DFT results

crystal	symmetry	case	functional	remark	result
MgTlInCl₄	Cm, no. 8	-	GGA-PBEsol	-	static dielectric constant 17.1
Pd3In	Pm-3m	-	HSE	-	volume 16.0 Å³ per atom
Y4N3	Pm-3m	-	r²SCAN	-	formation energy -1.61 eV per atom
Mg₄Mn₄Si₃Ge	I4mm, no. 107	-	DFT-LDA	not the ground state	volume 14.8 Å³ per atom
InGaV₂O₈	C2/m, no. 12	-	WC	-	mean electron effective mass 2.63 electron masses
Pb₂Cd₂S₃Te	Pm, no. 6	+4.5% [010] uniaxial strain	r²SCAN	-	lattice constant a 7.320 Å; lattice constant b 4.492 Å; lattice constant c 7.503 Å; density 5.814 g/cm³; mean distance to the nearest neighbour 2.630 Å; shortest distance from Pb to its first shell of neighbours 2.765 Å
sodium metazirconate	Cmmm, no. 65	-	r²SCAN	-	volume 12.9 Å³ per atom
Bi₂GeO₅	Cmc2₁, no. 36	(100) in-plane biaxial strain of +1.5%	r²SCAN	without LO-TO splitting	highest zone-center phonon frequency 860 cm⁻¹
ScInGa₂N₄	P3m1, no. 156	3 GPa	BEEF-vdW	-	volume 13.4 Å³ per atom
2H-tungsten telluride	-	+1.6% [0001] uniaxial strain	rVV10	-	volume 27.0 Å³ per atom
Cd₂SeS	P3m1, no. 156	3/3 SL	GGA-PBEsol	doubtful: the k-mesh, or the interpolation on it, may be too coarse	mean lattice thermal conductivity at 300 K 5.722 W/(m K); lattice thermal conductivity across the c axis at 300 K 6.233 W/(m K); lattice thermal conductivity along the c axis at 300 K 4.701 W/(m K); mean lattice thermal conductivity at 300 K with a single isotope of each element 5.856 W/(m K)
stannite Ag₂CdSnSe₄	-	(110) in-plane biaxial strain of +3%	r²SCAN	-	volume 28.9 Å³ per atom
Ag₂CaSnS₄	I-42m, no. 121	-	HSE	-	calculated smallest direct gap 2.168 eV
Ga₂PSb	R3m, no. 160	(0001) in-plane biaxial strain of +2.4%	GGA-PBEsol	without LO-TO splitting	highest zone-center phonon frequency 345 cm⁻¹
TlNbO₄	Pnc2, no. 30	-	GGA-PBEsol	doubtful: two programs disagree under PBEsol	mean electron effective mass 0.84 electron masses
HgZn₃S₃Te	P3m1, no. 156	-	DFT-LDA	-	volume 22.2 Å³ per atom